C1 Hf1 S1 Zr1 (P-6m2, No. 187), Ge_C defect, 1 out of 8
functional: DFT-HSE06
substitution energy: 2.8 eV

La1 Sb1 Sn2 (P4/mmm, No. 123), Cd_Sb defect, 1 out of 8
functional: mBEEF
remark: doubtful: it includes the strain energy of another functional's geometry
substitution energy: 0.2 eV

La2 Ni1 Ru3 (R-3m, No. 166), Hf_La defect, 1 out of 8
functional: BEEF-vdW
remark: doubtful: it includes the strain energy of another functional's geometry
substitution energy: 0.1 eV

Ca2 Ge2 Ni1 Ru1 (P-4m2, No. 115), Co_Ru defect, 1 out of 4
functional: r²SCAN+rVV10
remark: doubtful: it includes the strain energy of another functional's geometry
substitution energy: 0.3 eV

Pt1 S3 Sn1 Te1 (Cm, No. 8), As_Te defect (site 1 of 2), 1 out of 4
functional: DFT-r2SCAN
remark: doubtful: it includes the strain energy of another functional's geometry
substitution energy: 0.6 eV

Cd1 S3 Se3 Zn5 (Cm, No. 8), Li_Zn defect (site 3 of 5), 1 out of 15
functional: optPBE-vdW
remark: doubtful: it includes the strain energy of another functional's geometry
substitution energy: 0.1 eV

Ag1 Cl6 Co1 Rb2 (Fm-3m, No. 225), S_Cl defect, 1 out of 24
functional: DFT-PBEsol
remark: doubtful
substitution energy: 1.8 eV

Au11 Pt1 Sr1 (P-1, No. 2), Cu_Au defect (next to 11 Au, 1 Pt and 1 Sr), 1 out of 22
functional: DFT-HSE06
substitution energy: 0.0 eV